Simulation summary

formula; case; theory; remark; result
(101) face of α-cristobalite (SiO2) bearing 4.9 single silanols (≡Si–OH) per square nanometre; reaction O-H* + SiH2(NHtBu)2 → O-SiH(NHtBu)2* + H2 (first ligand exchange), simulation cell of area 1.63 nm²; RPBE//r2SCAN+rVV10; not checked against measurements; "pre-reaction adsorption energy (negative = energetically favorable) 0.12 eV; energy of reaction ΔEr (reactants and products both separated) -0.86 eV; reaction energy from isolated reactants to adsorbed products (before desorption) -0.83 eV; energy change on desorption of the product molecule (adsorbed → gas) -0.03 eV"
otherwise H-covered Si(110); reaction SiH2Cl2(g) → SiHCl2* + H* (dissociative adsorption) at two top atoms that surface each other across a trough (bare Si and bare Si), 1.25 nm² cell; r2SCAN+rVV10; not checked against measurements; "ΔE_ads before reaction (negative if bound) -0.28 eV; reaction energy relative to the separated reactants -2.33 eV"